Zn2In2Ga3 (C2/m)
functional: DFT (r2SCAN)
Zn 3d orbital occupancy per atom: 9.9
EF-referenced center of mass of the occupied Zn 3d partial DOS: -7.85 eV
In 5s orbital occupancy per atom: 1.4
EF-referenced center of mass of the occupied In 5s partial DOS: -4.68 eV
In 5p orbital occupancy per atom: 2.0
EF-referenced center of mass of the occupied In 5p partial DOS: -3.78 eV

BaFe4Sb2O12 (I4/m)
functional: r²SCAN+U
Ba 5p orbital occupancy per atom: 5.9
centre of gravity of the occupied Ba 5p states with respect to the top of the valence band: -11.19 eV
Fe 3d orbital occupancy per atom: 5.6
centre of gravity of the occupied Fe 3d states with respect to the top of the valence band: -5.57 eV
Sb 5s orbital occupancy per atom: 0.7
centre of gravity of the occupied Sb 5s states with respect to the top of the valence band: -8.04 eV

HfRhPtIn (F-43m)
functional: DFT (r2SCAN)
In 5s orbital occupancy per atom: 1.1
EF-referenced center of mass of the occupied In 5s partial DOS: -7.04 eV
In 5p orbital occupancy per atom: 2.3
EF-referenced center of mass of the occupied In 5p partial DOS: -3.95 eV

MnCo2GaN (P4/mmm)
functional: DFT (r2SCAN)
Mn 3d orbital occupancy per atom: 5.6
EF-referenced center of mass of the occupied Mn 3d partial DOS: -3.00 eV
Co 3d orbital occupancy per atom: 7.8
EF-referenced center of mass of the occupied Co 3d partial DOS: -2.20 eV
Ga 4s orbital occupancy per atom: 1.3
EF-referenced center of mass of the occupied Ga 4s partial DOS: -7.91 eV

MoRhPt (Imm2)
functional: DFT (r2SCAN)
Mo 4d orbital occupancy per atom: 5.1
EF-referenced center of mass of the occupied Mo 4d partial DOS: -2.95 eV
Rh 4d orbital occupancy per atom: 8.2
EF-referenced center of mass of the occupied Rh 4d partial DOS: -2.83 eV
Pt 5d orbital occupancy per atom: 8.8
EF-referenced center of mass of the occupied Pt 5d partial DOS: -4.03 eV

Rb2CaPaS4 (P2/m)
functional: r²SCAN+rVV10
Rb 4p orbital occupancy per atom: 6.0
centre of gravity of the occupied Rb 4p states with respect to the top of the valence band: -12.05 eV
Pa 6d orbital occupancy per atom: 2.4
Pa 5f orbital occupancy per atom: 1.8
centre of gravity of the occupied Pa 5f states with respect to the top of the valence band: -1.21 eV
S 3p orbital occupancy per atom: 4.9

HfTiIrCu (F-43m)
functional: DFT (r2SCAN)
Cu 3d orbital occupancy per atom: 9.7
EF-referenced center of mass of the occupied Cu 3d partial DOS: -3.52 eV

C14H16N2O8Zn (P-1)
functional: r²SCAN+rVV10
N 2p orbital occupancy per atom: 2.4
centre of gravity of the occupied N 2p states with respect to the top of the valence band: -6.96 eV
H 1s orbital occupancy per atom: 0.6
centre of gravity of the occupied H 1s states with respect to the top of the valence band: -6.25 eV
Zn 3d orbital occupancy per atom: 10
centre of gravity of the occupied Zn 3d states with respect to the top of the valence band: -4.16 eV

Sc6PdP2S3 (C2/m)
functional: DFT (r2SCAN)
S 3p orbital occupancy per atom: 4.8
EF-referenced center of mass of the occupied S 3p partial DOS: -5.20 eV

Sr4YTi5O15 (C2/m)
functional: r²SCAN+U
Y 4d orbital occupancy per atom: 1.0
EF-referenced center of mass of the occupied Y 4d partial DOS: -5.75 eV
Ti 3d orbital occupancy per atom: 2.0
EF-referenced center of mass of the occupied Ti 3d partial DOS: -6.15 eV
O 2p orbital occupancy per atom: 5.1
EF-referenced center of mass of the occupied O 2p partial DOS: -5.33 eV

C13H9ClN2O2 (P2_1)
functional: r²SCAN+rVV10
N 2p orbital occupancy per atom: 3.2
centre of gravity of the occupied N 2p states with respect to the top of the valence band: -4.10 eV
Cl 3p orbital occupancy per atom: 5.1
centre of gravity of the occupied Cl 3p states with respect to the top of the valence band: -3.43 eV

SrMgAu (P-62m)
functional: DFT (r2SCAN)
Au 5d orbital occupancy per atom: 9.9
EF-referenced center of mass of the occupied Au 5d partial DOS: -4.85 eV

CaMgCu2 (R-3m)
functional: DFT (r2SCAN)
Cu 3d orbital occupancy per atom: 9.9
EF-referenced center of mass of the occupied Cu 3d partial DOS: -3.09 eV

Rb2AcNp2O7 (P21)
functional: r²SCAN+U
Np 6d orbital occupancy per atom: 1.5
centre of gravity of the occupied Np 6d states with respect to the top of the valence band: -3.97 eV
Np 5f orbital occupancy per atom: 3.7
centre of gravity of the occupied Np 5f states with respect to the top of the valence band: -1.45 eV
O 2p orbital occupancy per atom: 4.7
centre of gravity of the occupied O 2p states with respect to the top of the valence band: -3.13 eV

TlCuPaTe4 (P2_1/m)
functional: r²SCAN+rVV10
Tl 6s orbital occupancy per atom: 1.9
EF-referenced center of mass of the occupied Tl 6s partial DOS: -5.35 eV
Tl 6p orbital occupancy per atom: 1.1
Cu 3d orbital occupancy per atom: 9.7
EF-referenced center of mass of the occupied Cu 3d partial DOS: -3.04 eV
Pa 6d orbital occupancy per atom: 3.0

Rb3CaGe2Cl9 (P-3m1)
functional: r²SCAN+rVV10
Rb 4p orbital occupancy per atom: 6.0
centre of gravity of the occupied Rb 4p states with respect to the top of the valence band: -10.73 eV
Ge 4s orbital occupancy per atom: 1.9
centre of gravity of the occupied Ge 4s states with respect to the top of the valence band: -6.19 eV
Ge 4p orbital occupancy per atom: 1.5
Cl 3p orbital occupancy per atom: 5.6